Simulation summary

Crystal  System  Functional  Remark  Decadic logarithm of the uptake rate ratio r(Ru(0001))/r(SiOCH) at 150 °C
bare Ru(0001) surface versus a methylated amorphous SiO2 surface used to model SiOCH, with 2.8 Si-CH3 and 1.4 OH per nm²  initial uptake of tricarbonyl(trimethylenemethane)ruthenium after the inhibitor aniline (100 Pa; a full layer wherever it stays), precursor pressure of 10 Pa  transition-state theory on rev-vdW-DF2//r2SCAN+rVV10 (no better than guessing on published processes)  this method missed its lab check on sticking probabilities; first steps on ideal surfaces, not a film's selectivity; one patch of a glass that a learned potential made; the slab may have a lower form; this approach missed its lab check on selectivity; uptake on Ru(0001) may be too high; uptake on SiOCH is rough  11.3